{"compound": "luzonite Ga0.75Al0.25As", "system": "W_Al center, atomically ordered alloy", "method": "r²SCAN", "Bader charge of the W atom in charge state +1 [e]": 1.00, "Bader charge of the W atom in charge state -1 [e]": 0.74}
{"compound": "the reaction RuO4* → RuO3* + O* on Al-terminated RuAl(100) precovered with 16.7 H per nm²", "system": "1.07 nm² cell", "method": "RPBE//rev-vdW-DF2", "remark": "the surface itself rearranges; the layer rearranges into a higher form than its reference, and a lower one may exist; the saddle has no imaginary mode on a rigid slab", "reaction barrier measured from the adsorbed reactant [eV]": 0.85}